Crystal & Space group & Method & Result \\
\hline
C13H4O2S5 & P-1 & r2SCAN+rVV10 & electron occupation of the 3p subshell per sulfur atom 3.8; sulfur 3p band centre (filled states only, valence band top at zero) -3.61 eV \\
Y$_2$MnCo & R3m & r2SCAN+rVV10 & electron occupation of the 4d subshell per yttrium atom 2.0; centroid of the occupied Y 4d PDOS (E$_F$ = 0) -1.52 eV; electron occupation of the 3d subshell per manganese atom 5.8; centroid of the occupied Mn 3d PDOS (E$_F$ = 0) -2.22 eV; electron occupation of the 3d subshell per cobalt atom 7.9; centroid of the occupied Co 3d PDOS (E$_F$ = 0) -1.74 eV \\
Ba2Co(SeO3)2Cl2 & Pnnm & r2SCAN+U & electron occupation of the 5p subshell per barium atom 6.0; barium 5p band centre (filled states only, valence band top at zero) -10.81 eV; electron occupation of the 3d subshell per cobalt atom 7.2; cobalt 3d band centre (filled states only, valence band top at zero) -2.28 eV; electron occupation of the 4p subshell per selenium atom 2.1; selenium 4p band centre (filled states only, valence band top at zero) -4.96 eV \\
Tl$_2$PaCl$_7$ & C2/c & r2SCAN+rVV10 & electron occupation of the 3p subshell per chlorine atom 5.3; chlorine 3p band centre (filled states only, valence band top at zero) -1.69 eV \\
Ba$_2$CeYO$_5$ & Cmc2$_1$ & r2SCAN+U & electron occupation of the 5p subshell per barium atom 5.8; barium 5p band centre (filled states only, valence band top at zero) -13.29 eV; electron occupation of the 5d subshell per cerium atom 1.4; cerium 5d band centre (filled states only, valence band top at zero) -4.48 eV; electron occupation of the 4f subshell per cerium atom 1.1; cerium 4f band centre (filled states only, valence band top at zero) -0.66 eV \\
K$_3$Pu$_2$HfSe$_6$ & C2/m & r2SCAN+rVV10 & electron occupation of the 4p subshell per selenium atom 4.7; centroid of the occupied Se 4p PDOS (E$_F$ = 0) -3.73 eV \\
Y$_2$SnI$_2$ & R$\bar{3}$m & r2SCAN+rVV10 & electron occupation of the 5p subshell per iodine atom 5.3; iodine 5p band centre (filled states only, valence band top at zero) -3.98 eV \\
ZrPd$_7$Ge$_2$ & I4/mmm & r2SCAN & electron occupation of the 4d subshell per zirconium atom 2.7; centroid of the occupied Zr 4d PDOS (E$_F$ = 0) -3.36 eV; electron occupation of the 4d subshell per palladium atom 9.3; centroid of the occupied Pd 4d PDOS (E$_F$ = 0) -3.56 eV; electron occupation of the 4s subshell per germanium atom 1.4; centroid of the occupied Ge 4s PDOS (E$_F$ = 0) -9.48 eV \\
Pd$_8$Sb$_2$Se & C2/m & r2SCAN & electron occupation of the 4d subshell per palladium atom 9.4; centroid of the occupied Pd 4d PDOS (E$_F$ = 0) -2.97 eV; electron occupation of the 5s subshell per antimony atom 1.5; centroid of the occupied Sb 5s PDOS (E$_F$ = 0) -10.55 eV; electron occupation of the 5p subshell per antimony atom 3.2; centroid of the occupied Sb 5p PDOS (E$_F$ = 0) -4.65 eV \\
CaNiGeN & P4/nmm & r2SCAN & electron occupation of the 3d subshell per nickel atom 8.9; centroid of the occupied Ni 3d PDOS (E$_F$ = 0) -2.17 eV; electron occupation of the 4s subshell per germanium atom 1.4; centroid of the occupied Ge 4s PDOS (E$_F$ = 0) -9.31 eV; electron occupation of the 4p subshell per germanium atom 2.6; centroid of the occupied Ge 4p PDOS (E$_F$ = 0) -3.88 eV \\
Ba2Ag3In4Ge & P-4m2 & r2SCAN & electron occupation of the 5p subshell per barium atom 6.0; centroid of the occupied Ba 5p PDOS (E$_F$ = 0) -13.81 eV; electron occupation of the 4d subshell per silver atom 9.8; centroid of the occupied Ag 4d PDOS (E$_F$ = 0) -4.98 eV; electron occupation of the 5s subshell per indium atom 1.4; centroid of the occupied In 5s PDOS (E$_F$ = 0) -5.29 eV \\
BaHfGe$_2$O$_7$ & C2 & r2SCAN & electron occupation of the 4p subshell per germanium atom 1.0; germanium 4p band centre (filled states only, valence band top at zero) -3.88 eV; electron occupation of the 2p subshell per oxygen atom 5.1; oxygen 2p band centre (filled states only, valence band top at zero) -2.09 eV \\